Computed values

HSE predicts that interstitial H in monoclinic HfO2 (P21/c) (net spin 0 μB at charge +1 and 1 μB at charge 0, in a metastable form at charge 0) (remark: one charge is never the lowest (negative U); such energies were too low in their lab check) has an optical ionization energy (vertical) for electron detrapping from charge 0 of 1.26 eV.
r²SCAN gives interstitial Ti in β-silicon nitride (P6$_{3}$/m) (total magnetization (μB): 1 for q = -1, 0 for q = -2) (remark: one charge is never the lowest (negative U); such energies were too low in their lab check) an optical ionization energy (vertical) for electron detrapping from charge -2 of 2.18 eV and a vertical luminescence energy for valence-band hole capture, initial defect charge -2 of 2.80 eV.
HISS gives Re on Si's site in alpha-quartz SiO2 (P3221) (net spin 4 μB at charge -1 and 3 μB at charge -2, in a metastable form at charge -1) (remark: such values missed their lab check) an optical ionization energy (vertical) for electron detrapping from charge -2 of 5.33 eV and a vertical luminescence energy for valence-band hole capture, initial defect charge -2 of 3.65 eV.